Computed values

transition-state theory on PBEsol with r2SCAN+rVV10's prefactor gives a lone Co adatom on the Pb-alloyed Cu(100) surface, with Pb in 25% of top-layer sites (remark: not checked against measurements; the adatom is metastable, as it's lower once it enters or rearranges the surface; the added element's arrangement is assumed; the prefactor is assumed, and may be tenfold off) a surface exchange rate per path for the adatom at 25 °C of 1.2e+08 s⁻¹, a surface exchange rate per path for the adatom at 100 °C of 9.8e+08 s⁻¹, a surface exchange rate per path for the adatom at 250 °C of 1e+10 s⁻¹ and a surface exchange rate per path for the adatom at 400 °C of 3.9e+10 s⁻¹. transition-state theory on r2SCAN+rVV10 gives a Ta adatom on W(100) (remark: this method missed its lab check on barriers; the slab's magnetism may be an artefact; the prefactor is assumed, and may be tenfold off) a surface exchange rate per path for the adatom at 25 °C of 1.2e-25 s⁻¹, a surface exchange rate per path for the adatom at 100 °C of 4e-18 s⁻¹, a surface exchange rate per path for the adatom at 250 °C of 1.4e-09 s⁻¹ and a surface exchange rate per path for the adatom at 400 °C of 8e-05 s⁻¹.